formula & space group & method & result \\
\hline
Rh4CuAl5 & P4/mmm, tetragonal & r2SCAN & mean Bader charge (Rh) -2.16 e; mean Bader charge (Cu) -1.33 e; mean Bader charge (Al) 1.99 e \\
Ni3N & P6322 & r2SCAN & mean Bader charge (Ni) 0.38 e; mean Bader charge (N) -1.15 e \\